With r2SCAN, we obtain for Mg2PdAu4 (I4/mmm) a volume of 18 Å³/atom.

With r2SCAN, we obtain for MgZn2CrN4 (Pmn21) a volume of 12 Å³/atom.

Calculations on NiPdZn6 (P4/mmm) with r2SCAN yield a volume of 13 Å³/atom.

Calculations on orthorhombic Ti₂NbIr (Ama2, orthorhombic) with r2SCAN yield a volume of 16 Å³/atom.